- amorphous InGaZnO4 (cooled at 3 K/ps), O atom (neighbours Zn at 1.91 Å (which has 4 O), In at 2.07 Å (5 O), In at 2.07 Å (6 O); 2.41 Å from the defect) at interstitial H (charge 0; as H on metal; nearest metals Zn at 1.7 Å, Zn at 1.7 Å, Ga at 2.8 Å, In at 3.1 Å and In at 3.2 Å): HSE06 on r2SCAN geometries (remark: a learned potential made the glass; the structure isn't a minimum in HSE06; this form is never the stable one in HSE06) isotropic ¹⁷O hyperfine coupling -27.3 MHz, principal ¹⁷O hyperfine value (smallest in size) 1.5 MHz, principal ¹⁷O hyperfine value (middle in size) 1.9 MHz, principal ¹⁷O hyperfine value (largest in size) -85.3 MHz
- amorphous In-Ga-Zn-O (In:Ga:Zn = 2:3:1), O atom (neighbours Ga at 1.85 Å (which has 4 O), Ga at 2.01 Å (5 O), In at 2.15 Å (6 O); 2.48 Å from the defect) at an O vacancy holding one H (charge 0; as H on metal; the missing O was bonded to 1 In and 2 Ga; nearest metals In at 1.8 Å, Ga at 1.9 Å, Ga at 2.4 Å, Zn at 2.8 Å and In at 3.0 Å): r2SCAN meta-GGA (remark: not checked against measurements; a learned potential made the glass; this form is never the stable one in HSE06) isotropic ¹⁷O hyperfine coupling -23.7 MHz, principal ¹⁷O hyperfine value (smallest in size) -15.4 MHz, principal ¹⁷O hyperfine value (middle in size) -15.9 MHz, principal ¹⁷O hyperfine value (largest in size) -39.9 MHz
- amorphous oxide of Ga and Zn in the atomic ratio 1:5, O atom (neighbours Zn at 1.95 Å (which has 4 O), Zn at 2.02 Å (3 O), Zn at 2.05 Å (4 O), Zn at 2.08 Å (4 O); 3.32 Å from the defect) at an O vacancy (charge +1; the missing O was bonded to 4 Zn; nearest metals Zn at 1.8 Å, Zn at 2.0 Å, Zn at 2.2 Å, Zn at 2.7 Å and Zn at 3.6 Å): LAK on r2SCAN geometries (remark: not checked against measurements; a learned potential made the glass; this form is never the stable one in HSE06) isotropic ¹⁷O hyperfine coupling -27.3 MHz, principal ¹⁷O hyperfine value (smallest in size) -21.2 MHz, principal ¹⁷O hyperfine value (middle in size) -21.3 MHz, principal ¹⁷O hyperfine value (largest in size) -39.4 MHz
- Ga2O3 (amorphous), O atom (neighbours Ga at 1.90 Å (which has 5 O), Ga at 2.00 Å (5 O), Ga at 2.09 Å (5 O), Ga at 2.16 Å (4 O); 2.52 Å from the defect) at an O vacancy holding one H (charge 0; as H on metal; the missing O was bonded to 3 Ga; nearest metals Ga at 1.9 Å, Ga at 2.0 Å, Ga at 2.4 Å, Ga at 3.4 Å and Ga at 3.6 Å): r2SCAN meta-GGA (remark: not checked against measurements; a learned potential made the glass; it may ionize in a larger cell; this form is never the stable one in HSE06) isotropic ¹⁷O hyperfine coupling -75.2 MHz, principal ¹⁷O hyperfine value (smallest in size) -67.2 MHz, principal ¹⁷O hyperfine value (middle in size) -67.4 MHz, principal ¹⁷O hyperfine value (largest in size) -91.0 MHz
- amorphous oxide of In and Ga in the atomic ratio 1:5, O atom (neighbours Ga at 1.87 Å (which has 3 O), Ga at 1.88 Å (5 O), Ga at 1.94 Å (5 O); 3.18 Å from the defect) at an O vacancy (charge +1; the missing O was bonded to 1 In and 3 Ga; nearest metals Ga at 1.9 Å, Ga at 2.2 Å, Ga at 2.3 Å, In at 2.5 Å and Ga at 3.4 Å): LAK on r2SCAN geometries (remark: not checked against measurements; a learned potential made the glass; this form is never the stable one in HSE06) isotropic ¹⁷O hyperfine coupling -79.0 MHz, principal ¹⁷O hyperfine value (smallest in size) -70.8 MHz, principal ¹⁷O hyperfine value (middle in size) -71.2 MHz, principal ¹⁷O hyperfine value (largest in size) -95.1 MHz
- amorphous oxide of Ga and Zn in the atomic ratio 2:1, O atom (neighbours Ga at 1.83 Å (which has 3 O), Zn at 2.10 Å (4 O), Ga at 2.11 Å (5 O), Zn at 2.11 Å (4 O); 3.21 Å from the defect) at an O vacancy (charge +1; the missing O was bonded to 3 Ga; nearest metals Ga at 1.5 Å, Ga at 2.0 Å, Ga at 2.9 Å, Zn at 3.4 Å and Ga at 3.5 Å): HSE06 on r2SCAN geometries (remark: not checked against measurements; a learned potential made the glass; this form is never the stable one in HSE06) isotropic ¹⁷O hyperfine coupling -34.9 MHz, principal ¹⁷O hyperfine value (smallest in size) -15.8 MHz, principal ¹⁷O hyperfine value (middle in size) -15.8 MHz, principal ¹⁷O hyperfine value (largest in size) -73.1 MHz
- amorphous In-Ga-Zn-O (In:Ga:Zn = 5:1:6), O atom (neighbours Zn at 1.95 Å (which has 4 O), Zn at 1.98 Å (4 O), Zn at 2.04 Å (5 O), In at 2.21 Å (4 O); 3.39 Å from the defect) at an O vacancy (charge +1; the missing O was bonded to 1 In, 1 Ga and 2 Zn; nearest metals Ga at 1.9 Å, In at 2.0 Å, Zn at 2.0 Å, Zn at 2.8 Å and Zn at 2.9 Å): LAK on r2SCAN geometries (remark: not checked against measurements; a learned potential made the glass; it may ionize in a larger cell; this form is never the stable one in HSE06) isotropic ¹⁷O hyperfine coupling -40.3 MHz, principal ¹⁷O hyperfine value (smallest in size) -31.9 MHz, principal ¹⁷O hyperfine value (middle in size) -32.3 MHz, principal ¹⁷O hyperfine value (largest in size) -56.7 MHz
- amorphous oxide of Ga and Zn in the atomic ratio 1:1, O atom (neighbours Ga at 1.84 Å (which has 4 O), Ga at 1.87 Å (3 O), Zn at 1.96 Å (3 O); 3.02 Å from the defect) at an O vacancy holding two H (charge +1; as H2; the missing O was bonded to 2 Ga and 2 Zn; nearest metals Ga at 1.9 Å, Zn at 2.4 Å, Zn at 3.0 Å, Zn at 3.0 Å and Ga at 3.1 Å): HSE06 on r2SCAN geometries (remark: not checked against measurements; a learned potential made the glass; this form is never the stable one in HSE06) isotropic ¹⁷O hyperfine coupling -163 MHz, principal ¹⁷O hyperfine value (smallest in size) -152 MHz, principal ¹⁷O hyperfine value (middle in size) -152 MHz, principal ¹⁷O hyperfine value (largest in size) -185 MHz
- amorphous In-Ga-Zn-O (In:Ga:Zn = 1:3:6), O atom (neighbours Ga at 1.85 Å (which has 4 O), Ga at 1.86 Å (3 O), Zn at 2.07 Å (5 O); 3.06 Å from the defect) at an O vacancy (charge +1; the missing O was bonded to 2 Ga and 1 Zn; nearest metals Ga at 1.1 Å, Ga at 2.1 Å, Zn at 2.4 Å, Zn at 3.1 Å and Zn at 3.6 Å): HSE06 on r2SCAN geometries (remark: not checked against measurements; a learned potential made the glass; this form is never the stable one in HSE06) isotropic ¹⁷O hyperfine coupling -34.4 MHz, principal ¹⁷O hyperfine value (smallest in size) -18.4 MHz, principal ¹⁷O hyperfine value (middle in size) -18.8 MHz, principal ¹⁷O hyperfine value (largest in size) -66.0 MHz